DFT results

| formula | symmetry | theory | remark | ΔH_f [eV atom⁻¹] | experiment |
|---|---|---|---|---|---|
| Lu5Se4P | I4/mmm | WC | doubtful: it includes the strain energy of another functional's geometry | -1.69 | - |
| ScAuSn | P-62m | r2SCAN meta-GGA | - | -0.67 | - |
| PbZnTe2 | P3m1 | PBEsol+D3 | doubtful: it includes the strain energy of another functional's geometry | -0.17 | - |
| FeMoS4Cl | P4/nmm | rVV10 | - | -0.43 | - |
| Ru6Al5P | Immm | PET-OMat-S (machine-learned potential) | - | -0.65 | - |
| Hf2ZrSiSe8 | P-42m | SevenNet-0 (machine-learned potential) | - | -0.93 | - |
| HfMoS2Te2 | P3m1 | rev-vdW-DF2 | - | -0.79 | - |
| Ca3CrN3 | Cmcm | SCAN+rVV10 | doubtful: it includes the strain energy of another functional's geometry | -1.13 | - |
| CoMoSe4 | P2/c | DFT (PBEsol) | - | -0.36 | - |
| Ru4CoPtAl6 | P4/mmm | WC | doubtful: it includes the strain energy of another functional's geometry | -0.70 | - |
| ordered MoS0.5Se1.5 | P3m1 | RPA@r²SCAN | - | -0.82 | - |
| CsHS | P21/m | HSE06 hybrid DFT | - | -0.86 | CsHS (Pm-3m): formation enthalpy = -263.2 kJ/mol |